First-principles data

trigonal Hf₂Ti₂Cu₃ in P3m1, no. 156 by PET-MAD-S 1.6 (machine-learned potential) => bulk modulus 116 GPa